First-principles data

compound & space group & system & functional & surface energy [J/m²] \\
\hline
Hf5In & P4/mmm & (110) surface, 4.4 Å film & PET-OMat-S (machine-learned potential) & 1.3 \\
Zr$_{2}$Ni$_{4}$ZnAl & P$\bar{3}$m1, No. 164 & (11$\bar{2}$0) surface plane, slab thickness = 10.1 Å & DFT-PBEsol & 2.1 \\